First-principles data

MACE-MPA-0 (machine-learned potential) run on Mg3Zn3S2Te4 in P3m1 finished: minimum optical phonon frequency ω_min at the Γ point (imaginary modes negative) = 24.65 cm^-1